First-principles data

1. VCs2Br4I2 (I4/mmm): r2SCAN-L electron spin polarization in an energy window around E_F 90.75 %, largest atomic spin magnetic moment 1.184 Bohr magnetons
2. ZnFeMn2C (P4/mmm): DFT-PBEsol electron spin polarization in an energy window around E_F -37.09 %, Hill-averaged shear modulus G_H 75.06 GPa, Young's modulus (Voigt–Reuss–Hill average) 194.9 GPa, elastic constant C11 271.0 GPa, elastic constant C12 92.00 GPa, elastic constant C13 85.78 GPa